Computed values

Compound & Symmetry & Functional & ΔE$_{mix}$ vs. C2/m Ba$_2$Lu$_2$O$_5$ and C2/m Ba$_2$In$_2$O$_5$ [meV atom⁻¹] \\
\hline
Ba$_2$LuInO$_5$ & Cm, monoclinic & HSE & 0.859 \\